Simulation summary

Ti2Rh2CoNi3 (space group Fmmm) / LDA / computed bandgap: 0.00 eV
GaIn3As2PSb (space group Pm) / r2SCAN+rVV10 (remark: doubtful: it includes the strain energy of another functional's geometry) / formation energy: -0.25 eV per atom
hexagonal BN / AFQMC / cohesive energy Ec: 6.767 eV per atom; vs experiment: cohesive energy = 6.6 eV per atom (hexagonal)
Hg3Cd2Se5 (space group R3m), on the lattice of Hg3Zn2Se5 / r2SCANh / computed lowest direct band-gap energy E_dir: 0.429 eV
hexagonal Lu4SnN2S (space group P-6m2, no. 187) / AM05 / average DOS within approximately ±0.2 eV of the Fermi level: 0.280 states/eV per atom
monoclinic ordered Mg0.25Cd0.75S0.75Se0.25 (space group Cm, no. 8) / PBEsol / formation energy: -0.80 eV per atom
Cu4SnPbS6 (space group Cm) / LDA / cell volume per atom: 19.5 Å³ per atom
CdHgZn2S4 (space group R3m) / LDA / reciprocal of the direction-averaged inverse hole effective mass: 0.251 m_0
Zn2In3AlO8 (space group R-3m) / PBE0 / computed bandgap: 4.04 eV
cubic Nb2CrFe (space group Fm-3m, no. 225) / PBEsol (remark: doubtful) / average Fermi velocity: 2.756 10⁵ m/s
rhombohedral AlB3N3As (space group R3m, no. 160) / GFN1-xTB (tight binding) / cell volume per atom: 9.1 Å³ per atom
trigonal ordered Sn0.25Si0.25Ge0.5 (space group P3m1, no. 156), +3% strain applied along the [1-100] axis / PET-OMat-S (machine-learned potential) / lowest ω_opt(Γ) (< 0 if imaginary): 31.74 1/cm